[PET-MAD-S 1.6 (machine-learned potential)] Y2TaNbSn2 (P-4m2): lowest optical phonon at the zone centre (negative if imaginary) = 77.13 cm⁻¹
[PBEsol] KNbO₃ (potassium niobium oxide) (Amm2, #38): computed smallest direct gap = 2.789 eV
[HSE06] MgGa₂SnN₄ (magnesium gallium tin nitride) (Pmm2, #25), -3.6% uniaxial strain along [010]: computed smallest direct gap = 1.815 eV, energy relative to the unstrained cell = 12.08 meV/atom, uniaxial stress, positive in tension = -8.661 GPa
[HSE06] TiRu₆Ge₆ (titanium ruthenium germanide) (P6/mmm, #191): computed band gap = 0.00 eV
[PBEsol+SOC] intermetallic Np₂Rh₂In (P4/mbm, #127): magnetic moment = 1.11 μB per atom
[HSE06] Mg₂VO₃ (magnesium vanadium oxide) (Immm, #71), -2% uniaxial strain along [010]: volume = 9.4 Å³ per atom
[HSE06+D3] C₈H₉IN₂O₃ (P1̄, #2) (remark: doubtful): electron effective mass = 3.42 electron masses
[MACE-MPA-0 (machine-learned potential)] La2CuP2O (C2/m): bulk modulus = 89 GPa
[PET-OMat-S (machine-learned potential)] intermetallic Cr₄Mo₃ (C2/m, #12), +2.25% biaxial strain in the (001) plane, other dimensions held: energy relative to the unstrained cell = 21.55 meV/atom, mean in-plane stress, positive in tension = 10.89 GPa
[optPBE-vdW] intermetallic CaCu (P6₃/mmc, #194): volume = 26.8 Å³ per atom
[SOGGA] intermetallic Mn₂FeCoNi₂ (P3m1, #156): density of states within about 0.2 eV of the Fermi level = 1.455 states/eV per atom, spin polarisation near the Fermi level = -23.26 %, largest spin moment on one atom = 3.079 μB
[r²SCAN] Cu₂AlInO₄ (copper aluminum indium oxide) (R3̄m, #166): elastic constant C33 = 465.8 GPa, elastic constant C44 = 27.27 GPa, Poisson's ratio (Hill average) = 0.351, longitudinal speed of sound in a polycrystal = 6.215 km/s, transverse speed of sound in a polycrystal = 2.978 km/s, elastic Debye temperature = 438.6 K
[PBEsol] Al₃Ga₃N₂P₄ (P3m1, #156): lowest optical phonon at the zone centre (negative if imaginary) = 51.22 cm⁻¹
[r²SCAN] ErTi₃N₄ (erbium titanium nitride) (P6₃/mmc, #194): magnetic moment = 0.36 μB per atom
[rSCAN] intermetallic IrPtNi₃Al₅ (P4mm, #99): density of states within about 0.2 eV of the Fermi level = 0.325 states/eV per atom
[HSE06] ZnN₆ (zinc nitride) (C2, #5): volume = 14.9 Å³ per atom